{"formula": "a-ZrF4", "case": "reaction ZrBr2* + F* + HBr(g) → ZrBr3* + HF(g) at a top Zr atom (originally bonded to 6 F), 1.39 nm² cell", "xc": "RPBE//r²SCAN+rVV10", "remark": "not checked against measurements; a state may be metastable; one site of one small amorphous model", "reaction energy of the ligand's uptake [eV]": 0.94}
{"formula": "amorphous oxide with a metal composition of In:Ga:Zn = 1:1:4", "case": "O atom (neighbours Ga at 1.87 Å (which has 4 O), Zn at 2.00 Å (4 O), Zn at 2.07 Å (4 O), Zn at 2.15 Å (4 O); 3.15 Å from the defect) at an O vacancy (charge +2; the missing O was bonded to 1 In, 1 Ga and 2 Zn; nearest metals Zn at 2.6 Å, In at 2.6 Å, Ga at 2.7 Å, Zn at 2.8 Å and Ga at 3.2 Å)", "xc": "LAK with a full core hole on r²SCAN geometries", "remark": "such values missed their lab check; a learned potential made the glass", "shift of the onset of the O K-edge absorption (relative to the same atom without the defect) [eV]": 0.22, "shift of the centroid of the O K-edge absorption (relative to the same atom without the defect) [eV]": -0.13}
{"formula": "free-standing β-Ga2O3 (100) slab (C2/m phase) with 6 cation layers", "case": "indexed on a 12.2 × 3.0 × 5.8 Å cell, 2×1 cell, bare, doped with 2 Zn for Ga and 1 O vacancy per 35 Å² cell, dopants in the outermost cation layer", "xc": "r²SCAN+rVV10", "remark": "not checked against measurements; the k-mesh can miss a band edge", "ionisation energy (face near the dopants) [eV]": 6.89, "ionisation energy (far face) [eV]": 7.14, "electron affinity (face near the dopants) [eV]": 4.21, "electron affinity (far face) [eV]": 4.46, "calculated band gap (counting any surface states) [eV]": 2.68}
{"formula": "[Zr(C2O4)(OH)(H2O)4]⁺(aq)", "case": "pentagonal bipyramidal, singlet, ligand bound by 2 carboxyl O; ligand, in any protonation state: oxalate", "xc": "ωB97M-V/SMD//B3LYP-D4 with no outer waters", "HOMO energy [eV]": -10.232, "LUMO energy (may be a diffuse state) [eV]": 0.427, "continuum solvation energy [kJ/mol]": -561.1, "dipole moment (about the center of mass) [D]": 30.99}
{"formula": "layered hexagonal (held flat) ZnO with Be on 25% of the cation sites", "case": "clamped to the wurtzite phase's (0001) plane at -3% biaxial strain, one quasi-random Zn36Be12O48 cell", "xc": "GGA-PBEsol", "remark": "not checked against measurements", "energy relative to the wurtzite film [meV per formula unit]": 281.4}
{"formula": "clean rutile TiO2(110)", "case": "adsorbed product of the step N2H4 → NHNH2* + H* (N2H4 dissociates at a bond to H), coverage 0.87 per nm²", "xc": "r²SCAN on r²SCAN+rVV10 geometries", "remark": "the product may have lower forms", "shift of the vacuum level by the adsorbate (relative to the adsorbate-free surface) [eV]": -0.98}
{"formula": "HNMe2 adsorbed on AlN(10-10), with one OH on each top Al and one H on each top N", "case": "coverage 1.08 per nm², intact", "xc": "HSE06-D3//r²SCAN+rVV10", "remark": "not checked against measurements; the surface is metastable, as it has a lower form", "adsorption energy (negative if bound) [eV]": -0.67}
{"formula": "amorphous oxide with a metal composition of In:Ga:Zn = 1:3:2", "case": "O atom (bonded to 2 Ga and 2 Zn; 3.32 Å from the defect) at an O vacancy (charge +2; the missing O was bonded to 1 In, 1 Ga and 2 Zn; nearest metals Ga at 2.0 Å, Zn at 2.1 Å, Zn at 2.5 Å, In at 2.7 Å and Ga at 3.5 Å)", "xc": "LAK on r²SCAN geometries", "remark": "such values missed their lab check; a learned potential made the glass; includes a lasting rearrangement of the glass", "quadrupole coupling C_Q of ¹⁷O [MHz]": 2.22}
{"formula": "silicon", "case": "nickel–zinc complex (Ni_i–Zn_Si), charge 0, spin 1, about C3v symmetry, nucleus: Ni with 1 Zn at 2.30 Å and 6 Si at 2.48 to 2.59 Å, part of the defect and with the most spin", "xc": "DD-PBE0 on HSE06 geometries", "remark": "not checked against measurements; the ground state is unsure", "quadrupole coupling eQVzz/h of ⁶¹Ni [MHz]": 11.6}
{"formula": "hydroxylated α-cristobalite SiO2(101) (single silanols, 4.9 OH/nm²)", "case": "surface O atom (bonded to Si, and to Mo of the adsorbate; 0.4 Å below the adsorbate-free surface's top heavy atom) beside the adsorbed product of the step O-H* + Mo(NMe2)4 → O-Mo(NMe2)3* + HNMe2, coverage 0.61 per nm²", "xc": "r²SCAN ΔSCF on r²SCAN+rVV10 geometries", "remark": "its lab check passed, but had no case like this; the product may have lower forms", "core-level O 1s binding energy (from the vacuum level of the adsorbate-free surface, calibrated to one measured line) [eV]": 536.43, "core-level O 1s binding-energy shift (relative to the substrate's own line) [eV]": -1.55, "initial-state part of the O 1s shift (relative to the substrate's own line) [eV]": -0.60, "final-state (screening) part of the O 1s shift (relative to the substrate's own line) [eV]": -0.95}
{"formula": "ligand redistribution GaHF2(g) + BH3(g) → GaH2F(g) + BH2F(g)", "xc": "ωB97X-D3(BJ)", "reaction entropy at 298 K and 1 bar [J/(mol K)]": 9.8, "zero-point contribution to the reaction enthalpy [kJ/mol]": 1.4}
{"formula": "amorphous oxide with a metal composition of In:Ga:Zn = 3:2:1", "case": "O atom (bonded to 3 In and 1 Ga; 3.97 Å from the defect) at an O vacancy (charge 0; the missing O was bonded to 1 In and 2 Ga; nearest metals In at 1.7 Å, Ga at 1.8 Å, Ga at 2.6 Å, Ga at 3.1 Å and In at 3.8 Å)", "xc": "LAK on r²SCAN geometries", "remark": "such values missed their lab check; a learned potential made the glass", "quadrupole coupling C_Q of ¹⁷O [MHz]": -1.94}
{"formula": "gas-phase dissociative ionization e⁻ + FeCpMe(CO)2 → FeCpMe(CO)⁺ + CO + 2 e⁻", "xc": "r²SCAN-D4//ωB97X-D3(BJ)", "remark": "not checked against measurements; a ground state's spin is unsure", "thermochemical threshold energy at 0 K [eV]": 9.08}
{"formula": "bixbyite In2O3", "sg": "Ia-3", "case": "Si on In's site next to Si on In's site, charge +2, C1 symmetry, local vibrational mode: the 4th highest of 8 found about its light atoms", "xc": "r²SCAN", "remark": "further local modes may be missing", "share of the mode's kinetic energy (on an O 1.69 Å from the defect's Si)": 0.44, "share of the mode's kinetic energy (on the defect's Si with the shorter distance to its nearest O)": 0.24, "share of the mode's kinetic energy (on the defect's Si with the longer distance to its nearest O)": 0.08, "share of the mode's kinetic energy (on an O 1.68 Å from the defect's Si)": 0.08, "share of the mode's kinetic energy (on an O 1.67 Å from the defect's Si)": 0.05, "share of the mode's kinetic energy (on an O 1.70 Å from the defect's Si)": 0.02}
{"formula": "α-AlF3(01-12) with one added AlF3 unit", "case": "reaction Al(PEt3)2* + 3 F* → AlF3(PEt3)2(g) at the added Al atom (originally bonded to 5 F), 1.92 nm² cell", "xc": "ωB97M-V//r²SCAN+rVV10", "remark": "not checked against measurements; a state may be metastable", "desorption energy of the etch product [eV]": 3.74}
{"formula": "ZnF2(110) facet", "case": "reaction Zn* + 2 F* + 2 N2H4(g) → Zn vacancy + ZnF2(N2H4)2(g) at a top Zn atom (originally bonded to 5 F), 1.65 nm² cell", "xc": "HSE06-D3(BJ)//r²SCAN+rVV10", "remark": "not checked against measurements", "overall reaction energy per atom removed [eV]": 1.54}
{"formula": "protonolysis reaction TiBr2Cl2(g) + HCl(g) → TiBrCl3(g) + HBr(g)", "xc": "transition-state theory with Eckart tunneling on PW6B95-D3(BJ)//ωB97X-D3(BJ)", "remark": "the same calculation in ωB97M-V missed its lab check on rates", "log10 of the rate constant in cm³ molecule⁻¹ s⁻¹ (100 °C, high-pressure limit)": -20.8, "log10 of the rate constant in cm³ molecule⁻¹ s⁻¹ (200 °C, high-pressure limit)": -19.1, "log10 of the rate constant in cm³ molecule⁻¹ s⁻¹ (300 °C, high-pressure limit)": -18.0, "log10 of the rate constant in cm³ molecule⁻¹ s⁻¹ (400 °C, high-pressure limit)": -17.1}
{"formula": "SiF4(ads) on bare monoclinic-phase HfO2(001)", "case": "coverage 0.95 per nm², reacted: split into SiF3 (on Hf and O) and F (on Hf), 1 Si-F bond opened", "xc": "RPBE-D3//r²SCAN+rVV10", "remark": "not checked against measurements; the surface is metastable, as it has a lower form; other products may be lower", "reactive adsorption energy from the gas (negative if exothermic) [eV]": -2.26}
{"formula": "amorphous In-Zn oxide (In:Zn = 1:2)", "case": "Zn atom (bonded to 4 O; 3.98 Å from the defect) at an O vacancy holding two H (charge +2; as one H on metal and a hydroxyl; the missing O was bonded to 2 In and 1 Zn; nearest metals Zn at 1.9 Å, In at 2.0 Å, In at 2.0 Å, In at 3.2 Å and Zn at 3.9 Å)", "xc": "r²SCAN", "remark": "not checked against measurements; a learned potential made the glass; without the cell's charged background, about 0.2 eV higher per unit of positive charge; with the core hole its sign may differ", "initial-state Zn 1s binding-energy shift (relative to its element's mean in the defect-free film) [eV]": 0.12, "initial-state Zn 1s binding-energy shift (relative to the same atom without the defect) [eV]": 0.04}
{"formula": "unmodified nickel (111)", "case": "ordered monolayer of the amine C18H39N (R-NH2 → RNH2*, R = octadecyl), 3.85 molecules per nm², 1 per cell", "xc": "optB88-vdW on rev-vdW-DF2 geometries", "remark": "not checked against measurements; noisy by about 0.05 eV", "work function of the uncoated surface [eV]": 5.40}
{"formula": "an intermediate of the gas-phase ligand exchange Pt(CH2CHCH2)2 + AlH3 → PtH(CH2CHCH2) + AlH2(CH2CHCH2)", "case": "singlet, with both the old and the new bonds", "xc": "PW6B95-D3(BJ)//ωB97X-D3(BJ)", "remark": "not checked against measurements", "enthalpy at 298 K relative to the separated reactants [kJ/mol]": -129.6}
{"formula": "Al-for-Mo substitution at the commensurate tetragonal MoSi2(110)/β-Si3N4(0001) interface", "case": "substituting on the most open Mo site, one solute atom per 0.53 nm², matched at 3:1 surface cells, rotated by 29.9°, Si3N4 strained by 3.1% and 2.8%", "xc": "r²SCAN", "remark": "not checked against measurements; an idealized interface, with no sites tried inside the Si3N4", "segregation energy from a substitutional site in bulk MoSi2 (negative if bound) [eV]": -2.92}
{"formula": "gaseous Te(iPr)2", "case": "name: diisopropyltellurium", "xc": "G0W0@ωB97X-D3(BJ)//ωB97X-D3(BJ)", "remark": "not checked against measurements", "binding energy of occupied level 8 (counted from the highest, with levels of like energy grouped) [eV]": 14.6, "binding energy of occupied level 9 (counted from the highest, with levels of like energy grouped) [eV]": 15.1, "binding energy of occupied level 10 (counted from the highest, with levels of like energy grouped) [eV]": 15.7, "binding energy of occupied level 11 (counted from the highest, with levels of like energy grouped) [eV]": 17.6, "binding energy of occupied level 12 (counted from the highest, with levels of like energy grouped) [eV]": 19.2, "binding energy of occupied level 13 (counted from the highest, with levels of like energy grouped) [eV]": 20.1}
{"formula": "H/Ge(111) at a coverage of one H on every top-layer Ge atom", "case": "etch step (*Ge)GeH2Cl + HF(g) → *GeH + GeH2ClF(g) (HF breaking the last Ge-Ge back bond), 1.25 nm² cell", "xc": "HSE06-D3(BJ)//r²SCAN+rVV10 with a ωB97M-V cluster correction", "remark": "not checked against measurements", "adsorption energy before reaction (negative if bound) [eV]": -0.27, "reaction energy (from the separated reactants to the separated products) [eV]": 0.18, "reaction energy (from the separated reactants to the adsorbed products, before desorption) [eV]": -0.07, "desorption energy of the gaseous product [eV]": 0.24}